{"compound": "Mg4HgZnO6", "space_group": "C2/m", "method": "r²SCAN-L", "theoretical Eg^dir [eV]": 1.773}
{"compound": "Cs2CaI4", "space_group": "I4/mmm", "method": "GGA-PBEsol", "atomic volume [Å^3/atom]": 49.2}
{"compound": "3C-aluminum nitride", "system": "biaxially strained by -1.5% in the (001) plane", "method": "r²SCAN", "E_strained − E_unstrained [meV atom⁻¹]": 4.798, "mean in-plane stress σ∥ (positive = tensile) [GPa]": -4.829}
{"compound": "HfTiTaPd", "space_group": "P4mm", "method": "GGA-PBEsol", "C13 [GPa]": 138.7, "C33 [GPa]": 190.8, "C44 [GPa]": 79.17, "direction-averaged Drude plasma frequency [eV]": 5.178, "bare in-plane plasma frequency ωp,ab [eV]": 5.717, "direction-averaged ρλ [10⁻¹⁶ Ω m²]": 8.635}
{"compound": "MgLaNiSi2", "space_group": "I-4m2", "system": "fixed MgLaPdSi2 cell", "method": "WC", "N(E) within ~0.2 eV of EF [states/eV per atom]": 0.312}
{"compound": "Fe2AlSi", "space_group": "P4/mmm", "method": "GW (G0W0 from PBEsol)", "N(E) within ~0.2 eV of EF [states/eV per atom]": 0.869, "⟨vF⟩ [10⁵ m/s]": 2.908}
{"compound": "Rh5Ir", "space_group": "P4/mmm", "method": "PET-OMAD-S (machine-learned potential)", "formation energy from the elements [eV/atom]": -0.01}
{"compound": "AlInGa2Sb3As", "space_group": "Cm", "method": "LMBJ", "remark": "doubtful", "me* [m_e]": 0.16}
{"compound": "Rb2MoH4Br2", "space_group": "I4/mmm", "method": "DFT-LDA", "theoretical VBM–CBM gap [eV]": 0.00}
{"compound": "BaAu2O2", "space_group": "I41/amd", "method": "GGA-PBEsol", "remark": "without LO-TO splitting", "highest phonon wavenumber at q = 0 (without LO–TO splitting) [1/cm]": 543}
{"compound": "ZnAl2SiN4", "space_group": "I-42m", "method": "HSE", "atomic volume [Å^3/atom]": 10.3}
{"compound": "In2SnF4", "space_group": "I4/mmm", "method": "rVV10", "remark": "without LO-TO splitting", "highest phonon wavenumber at q = 0 (without LO–TO splitting) [1/cm]": 317}
{"compound": "PtSeS", "space_group": "P2/m", "method": "r²SCAN+rVV10", "atomic volume [Å^3/atom]": 20.7}
{"compound": "CoNiW2As4", "space_group": "P-3m1", "method": "GGA-PBEsol", "formation energy from the elements [eV/atom]": -0.18}
{"compound": "In4AlP4As", "space_group": "I-4m2", "method": "GGA-PBEsol", "B0 [GPa]": 68}
{"compound": "VSeCl", "space_group": "C2/m", "method": "rVV10", "atomic volume [Å^3/atom]": 20.4}
{"compound": "Ta3Ru2In3", "space_group": "P-62m", "method": "GGA-PBEsol", "remark": "doubtful", "phonon-limited in-plane resistivity ρab at 300 K [μΩ cm]": 259.4, "phonon contribution to the c-axis resistivity at 300 K [μΩ cm]": 119.1, "electron-phonon coupling constant λ": 0.783, "mean free path of electrons at 300 K [nm]": 3.441}
{"compound": "Zn5SSe3Te", "space_group": "Imm2", "method": "HSE", "theoretical Eg^dir [eV]": 2.104}
{"compound": "α-vanadium(V) oxide", "space_group": "Pmmn", "system": "biaxially strained by +3% in the (100) plane", "method": "r²SCAN", "E_strained − E_unstrained [meV atom⁻¹]": 7.081, "mean in-plane stress σ∥ (positive = tensile) [GPa]": 2.688}
{"compound": "Zr3PtPd2Al3", "space_group": "P-62m", "method": "GGA-PBEsol", "atomic volume [Å^3/atom]": 17.4}
{"compound": "AgGa2SbTe2", "space_group": "I-4m2", "system": "fixed AgGa2AsTe2 cell", "method": "SevenNet-0 (machine-learned potential)", "remark": "without LO-TO splitting", "highest phonon wavenumber at q = 0 (without LO–TO splitting) [1/cm]": 211}
{"compound": "ScInS2", "space_group": "R-3m", "system": "biaxially strained by -1% in the (0001) plane", "method": "r²SCAN", "E_strained − E_unstrained [meV atom⁻¹]": 1.761, "mean in-plane stress σ∥ (positive = tensile) [GPa]": -1.152}
{"compound": "SnSi5C6", "space_group": "P1", "method": "DFT-LDA", "remark": "doubtful: the gap is so narrow that the bands may be inverted", "me* [m_e]": 0.30}
{"compound": "Cu2ZrS3", "space_group": "C2/m", "method": "HSE", "a [Å]": 18.43, "lattice parameter b [Å]": 3.765, "unit-cell parameter c [Å]": 6.678, "density ρ [g/cm3]": 4.529, "avg. NN distance rNN [Å]": 2.303, "conventional unit-cell parameter β [deg]": 95.47}